Zr2HfGeO8 (#82); HSE06 hybrid DFT (remark: doubtful: it includes the strain energy of another functional's geometry); energy of mixing ΔE_mix (reference states: ZrGeO4 and ZrHfO4, both in space group I41/a) -10.30 meV/atom